Simulation summary

| formula | space group | case | theory | remark | result |
|---|---|---|---|---|---|
| Pd6S | R-3m | - | PET-OMat-S (machine-learned potential) | - | c$_{11}$ 148.6 GPa; c$_{12}$ 183.1 GPa; c$_{13}$ 111.5 GPa; c$_{33}$ 250.5 GPa; c$_{44}$ 6.13 GPa |
| Hf$_{2}$Cu$_{2}$PbSiAs$_{2}$ | P-4m2 | - | r2SCAN meta-GGA | - | crystal density 10.41 g/cm^3; average nearest-neighbor distance 2.637 Å; lattice parameter a 3.794 Å; length of lattice vector c 9.632 Å; ⟨d⟩ from the Pb site to its 8 NNs 2.823 Å |
| magnesium sulphide | P6$_{3}$mc | initial space group P63mc | r2SCAN meta-GGA | - | calculated smallest valence-to-conduction band gap at the same k-point 4.154 eV |
| InAu2Sb | P4/mmm | - | rMGGAC | - | N(E) within ~0.2 eV of E$_{F}$ 0.384 states/eV per atom; Fermi-surface average of v$_{F}$ 10.61 10⁵ m/s |
| ordered InSb$_{0.5}$As$_{0.5}$ | P-4m2 | +1% [110] uniaxial strain | DFT (PBEsol) | - | V/N 31.5 Å³/atom |
| In$_{6}$NSb$_{2}$PAs$_{2}$ | Cm | (001) plane strained biaxially by -1.2% | r2SCAN meta-GGA | - | distance from antimony to the furthest atom in its first coordination sphere 2.888 Å; strain along the (001) plane normal 1.217 % |
| AlB$_{3}$P$_{3}$As | Cm | - | PET-OMat-S (machine-learned potential) | - | enthalpy of formation -0.13 eV atom⁻¹ |
| intermetallic Y$_{4}$AgZn | P4/mmm | - | MACE-MPA-0 (machine-learned potential) | - | bulk modulus B 49 GPa |
| NbMoS$_{4}$ (niobium molybdenum sulfide) | - | free-standing 2D crystal, +2% in-plane biaxial strain | DFT-LDA | - | N(E) within ~0.2 eV of E$_{F}$ 0.472 states/eV per atom |
| Lu$_{2}$GeSe | R-3m | - | PET-OMat-S (machine-learned potential) | - | modulus of rigidity (Hill average) 42.66 GPa; isotropic Young's modulus in the Voigt–Reuss–Hill (VRH) scheme 105.6 GPa; c$_{11}$ 113.7 GPa; c$_{12}$ 38.52 GPa; c$_{13}$ 44.31 GPa; c$_{33}$ 123.0 GPa |
| Sr3Cd2P4 | C2/m | - | DFT (PBEsol) | - | ⟨d⟩ from the Cd site to its 4 NNs 2.645 Å |
| ScZr4TiSn4 | P4/m | - | HISS+SOC | - | N(E) within ~0.2 eV of E$_{F}$ 0.594 states/eV per atom |
| Cs$_{2}$FeBrF$_{6}$ | I4/mmm | -1.2% [110] uniaxial strain | HSE12 | - | highest spin moment of any atom 4.361 μ_B |
| GaBN2 | Aem2 | at 1 GPa | DFT-LDA | - | average electron effective mass 0.69 m_0 |
| intermetallic Ti$_{5}$Ru$_{4}$Al | P4/mmm | - | MACE-MPA-0 (machine-learned potential) | without LO-TO splitting | highest phonon wavenumber at q = 0 (without LO–TO splitting) 334 cm-1 |
| C$_{2}$N$_{2}$O$_{6}$S$_{2}$ | C2/c | - | rVV10 | - | lowest optical phonon frequency at Γ (imaginary shown as negative) 48.86 cm-1 |
| CaCo2Ge2 | I4/mmm | - | r2SCAN+rVV10 | - | N(E) within ~0.2 eV of E$_{F}$ 0.364 states/eV per atom |
| hexalithium uranate | R-3m | (0001) plane strained biaxially by +3% | DSH | - | calculated E$_{gap}$ 6.46 eV |
| ordered NbSe$_{0.75}$S$_{1.25}$ | Cm | Cm ordering, 50% unlike pairs | rVV10 | - | N(E) within ~0.4 eV of E$_{F}$ 0.568 states/eV per atom; energy relative to the Cm ordering with 58% unlike pairs 1.736 meV/atom |
| Bi5As4Te | Immm | - | DFT (PBEsol) | - | V/N 27.5 Å³/atom |
| SmSeF | P4/nmm | on the lattice of SmSF | vdW-DF2 | - | total magnetic moment per atom 1.69 Bohr magnetons per atom |
| Ba$_{4}$NiAgO$_{8}$ (barium nickel silver oxide) | Cmmm | - | DFT (PBEsol) | - | total magnetic moment per atom 0.05 Bohr magnetons per atom |
| L10 TiRh | - | - | r2SCAN meta-GGA | - | N(E) within ~0.2 eV of E$_{F}$ 1.188 states/eV per atom; Fermi-surface average of v$_{F}$ 3.759 10⁵ m/s |
| intermetallic TiAg$_{6}$Al$_{5}$ | Cmmm | (001) plane strained biaxially by +1% | DFT (PBEsol) | - | N(E) within ~0.4 eV of E$_{F}$ 0.442 states/eV per atom; strain-induced change in total energy 0.158 meV/atom; half-trace of the in-plane stress tensor (compression negative) 0.099 GPa |
| epsilon-indium sulphide | - | +0.75% [0001] uniaxial strain | HSE06 hybrid DFT | - | average electron effective mass 0.11 m_0 |
| Cd$_{2}$Sn$_{3}$O$_{8}$ (cadmium tin oxide) | C2/m | - | r2SCAN meta-GGA | - | enthalpy of formation -1.68 eV atom⁻¹ |
| HfTi$_{2}$PdNi$_{3}$P$_{4}$ | Pm | at p = 2 GPa | HSE06 hybrid DFT | - | V/N 13.9 Å³/atom |
| intermetallic MnFe$_{8}$Pt$_{3}$Pd$_{4}$ | P4mm | - | r2SCAN meta-GGA | - | N(E) within ~0.4 eV of E$_{F}$ 0.610 states/eV per atom; spin polarisation in the vicinity of the Fermi level -55.47 %; modulus of rigidity (Hill average) 77.53 GPa; isotropic Young's modulus in the Voigt–Reuss–Hill (VRH) scheme 203.7 GPa; c$_{11}$ 333.5 GPa; c$_{12}$ 77.26 GPa |
| Li$_{4}$Nb$_{4}$SO$_{7}$ | Cm | - | GLLB-SC | - | calculated smallest valence-to-conduction band gap at the same k-point 2.241 eV |
| Ni5CuSb2 | R-3m | R-3m order with 50% unlike pairs | r2SCAN meta-GGA | - | N(E) within ~0.4 eV of E$_{F}$ 0.782 states/eV per atom; energy relative to the R-3m ordering with 100% unlike pairs 114.8 meV/atom |
| nickel monogermanide | C2/m | - | DFT-LDA | - | N(E) within ~0.2 eV of E$_{F}$ 0.401 states/eV per atom |
| intermetallic Y$_{3}$Au$_{2}$Ag$_{3}$ | P-62m | +3% [11-20] uniaxial strain | r2SCAN meta-GGA | - | lattice parameter a 7.471 Å; length of lattice vector c 3.716 Å; crystal density 8.932 g/cm^3; average nearest-neighbor distance 2.936 Å; shortest Y–X distance (X in the first shell) 2.947 Å; distance from yttrium to the furthest atom in its first coordination sphere 3.439 Å |